Calculated properties

According to optB88-vdW, monoclinic Ge<sub>4</sub>I<sub>5</sub>Br<sub>3</sub> (Cm) (remark: doubtful: it includes the strain energy of another functional's geometry) has an enthalpy of mixing ΔH<sub>mix</sub> from the P-3m1 end members GeI<sub>2</sub> and GeBr<sub>2</sub> of 6.859 meV/atom.